ZnCoO2 [No. 8] (under biaxial strain of -2.25% in the (001) plane) was studied in rigid-ion Morse (force field), where its E(ε) − E(0) equals 9.187 meV per atom and its half-trace of the in-plane stress tensor (compression negative) equals -5.659 GPa.
Within SevenNet-l3i5 (machine-learned potential), RhPt [R-3m] (-3% biaxial strain in the (10-10) plane) is found to have an E(ε) − E(0) of 32.62 meV per atom and a half-trace of the in-plane stress tensor (compression negative) of -11.90 GPa.